Calculated properties

Q: What does DFT-r2SCAN give for tetragonal ZrCuGeAs (100) (P4/nmm) (ZrCuGeAs termination above ZrCuGeAs)?
A: The surface relaxation Δz of the outer Zr atoms (relative to the slab center, outward positive) is -0.25 Å, the surface relaxation Δz of the outer Cu atoms (relative to the slab center, outward positive) is -0.25 Å, the surface relaxation Δz of the outer Ge atoms (relative to the slab center, outward positive) is 0.06 Å and the surface relaxation Δz of the outer As atoms (relative to the slab center, outward positive) is 0.14 Å.

Task: estimate the DFT-r2SCAN result for tetragonal Sc$_2$Ni$_2$Sn (100) (P4/mbm) (Sc termination above Ni).
Answer: isotropic surface stress f (tensile positive) 1.0 N/m